Within PBEsol on r²SCAN+rVV10 geometries, a zero-bias (short-circuit) capacitor with Pt(110) contacts on both sides of a P21/c HfO2(001) layer (8 cation planes, same lattice as the polar phase, twofold axis a lying along the polar phase's long axis, fcc Pt electrodes strained onto the film, abrupt monodomain) (remark: the same calculation in HSE06 missed its lab check; the electrode is strained by up to 6.2%; an electrode reconstructed) is found to have an electron barrier height averaged over both interfaces of 1.94 eV and a hole injection barrier averaged over the top and bottom electrodes of 2.11 eV.
Within LC-ωPBE-D3(BJ)/SMD//B3LYP-D4, OH⁻-induced Si–N bond scission at the SiF2-NH unit of the silicon nitride model ring SiF2NH(SiH2NH)3 in water (associative attack at 1 molar etchant, with 3 more water molecules included explicitly) (remark: this method missed its lab check; ωB97M-V's Si-N barriers are far below those from measured etch rates) is found to have a Δ‡G at 25 °C (greatest increase from the reactants or any preceding local minimum) of 58.4 kJ mol⁻¹ and a log10(k_Eyring/s⁻¹) per bond at 25 °C with 1 mol/L etchant of 2.6.
Within HSE06, interstitial C in gamma-InSe (space group R3m) (remark: a lower state may be missing; a charge may not be stable; this method missed its lab check) is found to have a maximum stable charge state, q_max of 1 e.
Within r²SCAN, an O atom (bonded to 1 In, 1 Ga and 2 Zn at 1.88 to 2.20 Å) in amorphous In-Ga-Zn-O (In:Ga:Zn = 2:1:3) (sample 4, generated by quenching, no defect introduced) (remark: such values missed their lab check; a learned potential made the glass) is found to have a C_Q(¹⁷O) of -3.09 MHz and a quadrupolar asymmetry parameter ηQ of 0.66.